PBE+D3 run on antifluorite lithium sulfide finished: lowest optical phonon at the zone centre (negative if imaginary) = 353.0 cm⁻¹
MACE-MPA-0+D3(BJ) (machine-learned potential) run on NaNO2 [Imm2], -1.6% uniaxial strain along [001] finished: lowest optical phonon at the zone centre (negative if imaginary) = 140.4 cm⁻¹
EAM (force field) run on hcp Co [P63/mmc], +3.6% biaxial strain in the (0001) plane, other dimensions held finished: lowest optical phonon at the zone centre (negative if imaginary) = 154.1 cm⁻¹
PET-OMAD-S (machine-learned potential) run on Ge2N4PbSi [I-4, tetragonal] finished: lowest optical phonon at the zone centre (negative if imaginary) = -232.7 cm⁻¹
SevenNet-l3i5 (machine-learned potential) run on hexagonal sodium antimonide [P63/mmc, hexagonal], under biaxial strain of +1.2% in the (11-20) plane finished: lowest optical phonon at the zone centre (negative if imaginary) = 39.03 cm⁻¹
LDA run on HfO6SnSr2 [I4/m, tetragonal] finished: lowest optical phonon at the zone centre (negative if imaginary) = -59.93 cm⁻¹
PBEsol run on AsBaCd2P [P4mm, tetragonal] finished: lowest optical phonon at the zone centre (negative if imaginary) = 49.01 cm⁻¹
PBE run on ordered W0.5Mo0.5 [Cmmm, orthorhombic], under uniaxial strain of +1.6% in the [001] direction finished: lowest optical phonon at the zone centre (negative if imaginary) = 132.3 cm⁻¹
PET-OMAD-S (machine-learned potential) run on Al4Zn [Ccce, orthorhombic] finished: lowest optical phonon at the zone centre (negative if imaginary) = 32.27 cm⁻¹
PET-OMat-S (machine-learned potential) run on ZnGeN2 (zinc germanium nitride) [R3m, rhombohedral], pressurized to 10 GPa finished: lowest optical phonon at the zone centre (negative if imaginary) = 117.3 cm⁻¹
LDA run on CrNaSe2 [R-3m, rhombohedral], strained +4.5% in shear between [0001] and [1-100] finished: lowest optical phonon at the zone centre (negative if imaginary) = 111.0 cm⁻¹
SevenNet-0 (machine-learned potential) run on Co3Pd [P-6m2, hexagonal] finished: lowest optical phonon at the zone centre (negative if imaginary) = 55.21 cm⁻¹
PBEsol run on ordered Sn1.5Ge1.5N4 [P-6, hexagonal] finished: lowest optical phonon at the zone centre (negative if imaginary) = -110.1 cm⁻¹
PBE run on AgIn [P4/mmm], +2.4% biaxial strain in the (001) plane finished: lowest optical phonon at the zone centre (negative if imaginary) = 80.46 cm⁻¹
PBE run on ordered Zr0.5Ti0.5SeTe, two-dimensional crystal, ε_biax = +0.75% in plane finished: lowest optical phonon at the zone centre (negative if imaginary) = 48.50 cm⁻¹
r2SCAN run on Pb3Y [Pm-3m, cubic] finished: lowest optical phonon at the zone centre (negative if imaginary) = 64.08 cm⁻¹
PET-OMat-S (machine-learned potential) run on NaO2STa [P4/mmm, tetragonal] finished: lowest optical phonon at the zone centre (negative if imaginary) = -144.6 cm⁻¹
PBE run on AlInNSb [Pmm2, orthorhombic] finished: lowest optical phonon at the zone centre (negative if imaginary) = 77.00 cm⁻¹
r2SCAN run on alpha-PbO2-type tin dioxide, under uniaxial strain of -1.5% in the [100] direction finished: lowest optical phonon at the zone centre (negative if imaginary) = 145.5 cm⁻¹, mean electronic relative permittivity = 4.198, long-wavelength refractive index (mean over directions) = 2.049 [measured: unstrained SnO2 (P42/mnm): electronic permittivity = 4.1 (approximate value); unstrained SnO2 (rutile, P42/mnm): refractive index = 2.006]
PET-OMAD-S+D3(BJ) (machine-learned potential) run on MoSTe [R3m, rhombohedral], +3% biaxial strain in (0001), no Poisson relaxation finished: lowest optical phonon at the zone centre (negative if imaginary) = 160.9 cm⁻¹
PET-OMAD-S (machine-learned potential) run on ordered InTe0.5Se0.25S0.25 [Cm, monoclinic] finished: lowest optical phonon at the zone centre (negative if imaginary) = -34.86 cm⁻¹
MACE-MPA-0 (machine-learned potential) run on AuNiPb4 [I422, tetragonal] finished: lowest optical phonon at the zone centre (negative if imaginary) = 11.65 cm⁻¹
PET-OMat-S (machine-learned potential) run on Na2O (sodium oxide) [Pn-3m, cubic], lattice parameters set to Ag2O values finished: lowest optical phonon at the zone centre (negative if imaginary) = -118.2 cm⁻¹
Vashishta (force field) run on SiO2 [P6422], -1.6% biaxial strain in the (0001) plane finished: lowest optical phonon at the zone centre (negative if imaginary) = -108.3 cm⁻¹